According to r²SCAN+rVV10, the hafnium telluride Hf$_{2}$Te$_{3}$ [P6$_{3}$/mmc] has a bulk elastic modulus of 34 GPa.

At the r²SCAN level, La3Ni2B2N3 [I4/mmm] shows a phonon-limited resistivity at 300 K along the most conductive direction (r2SCAN) of 21.72 μΩ cm, a ρ$_{max}$/ρ$_{min}$ over crystal directions in r2SCAN of 3.29, a r2SCAN electron-phonon resistivity at 77 K in the Ziman approximation of 2.79 μΩ cm, a phonon-limited temperature coefficient of resistivity α (r2SCAN, 300 K) of 0.419 % per K, a τ$_{Drude}$ (300 K, r2SCAN) of 9.7 fs and a Drude plasma frequency calculated with r2SCAN of 4.22 eV.

According to HSE06, the strontium zirconium oxide Sr$_{2}$Zr$_{7}$O$_{16}$ [R$\bar{3}$] has a static dielectric constant ε$_{0}$ of 19.7.

According to Meep, on r²SCAN with the gap of HSE06, Mn3V2O8 [Cmce] has a polarization extinction ratio (PER) of the wire grid at 248 nm of 20.1 dB and a pass-axis transmittance of the wire grid at 248 nm of 49 %.

According to r²SCAN, the scandium molybdenum germanide Sc$_{2}$MoGe$_{2}$ [P4/mbm] has a site magnetic moment (max.) of 0.92 μB, a magnetisation μ$_{0M}$ of 0.00 T, a spin polarization ratio at the Fermi energy (absolute value) of 0.00 % and a min(E$_{non}$-FM) − E$_{FM}$ of -27 meV per magnetic atom.

At the r²SCAN+U level, NiV2O4(SO3)2 [P-1] shows an atomic volume of 11.7 Å3/atom.

At the GGA-PBEsol level, the titanium germanide Ti$_{3}$Ge [P6$_{3}$/mmc] shows a net magnetic moment μ of 0.00 μ_B/atom.

At the Boltzmann equation in r²SCAN level, the gallium aluminum oxide GaAlO$_{3}$ [R32] shows a max/min LTC anisotropy at 300 K (DFT-r2SCAN + BTE) of 1.10, a κ$_{lat}$ along the lowest-conductivity axis (T = 300 K, BTE, r²SCAN) of 14.28 W/m·K, a mode-averaged phonon linewidth normalized by frequency at 300 K with the r2SCAN meta-GGA of 1.3 % and a directionally averaged lattice thermal conductivity κ$_{L}$ at 300 K from the r2SCAN phonon BTE of 14.76 W/m·K.

At the r²SCAN level, Ra3Cr2Se6 [R-3c] shows a calculated band gap E$_{g}$ of 1.07 eV.

At the Meep, on r²SCAN+rVV10 level, intermetallic NdZnBi$_{2}$ [P4/nmm] shows a polarization extinction ratio (PER) of the wire grid at 193 nm of 10.6 dB and a pass-axis transmittance of the wire grid at 193 nm of 27 %.

According to r²SCAN+rVV10, CdSeTeZn [R3m] has an atomic volume of 28.2 Å3/atom.

According to the Boltzmann equation for a metal (r²SCAN, scaled by Ziman's formula, with PBEsol's spin-orbit correction), SbSc$_{3}$Te$_{2}$ [R$\bar{3}$m] (spin-orbit: if heavy) has a r2SCAN Ziman electron-phonon resistivity at 77 K, SOC-corrected where applicable of 4.84 μΩ cm.